DFT results

HSE06 gives the hydrogen-carbon pair (H_i–C_i) in diamond cubic Si (Fd-3m) (charge 0, spin 1/2, about C1 symmetry, nucleus: Si with 4 Si at 2.36 to 2.43 Å, 5.69 Å from the atom with the most spin) a local spin population from Voronoi analysis of 0.044 electrons, a net s-electron spin within the atom's projector augmented-wave sphere of 0.008 electrons and a p-orbital spin population in the atom's PAW sphere of 0.015 electrons.
PBEsol on HSE06 geometries predicts that a vacancy of C next to interstitial H in 4H-SiC (P63mc) (4H polytype, charge 0, spin 1/2, on the quasi-cubic site of C, about Cs symmetry, nucleus: Si with 1 H at 1.56 Å and 3 C at 1.86 to 1.88 Å, 3.26 Å from the atom with the most spin) has a local spin population from Voronoi analysis of 0.107 electrons.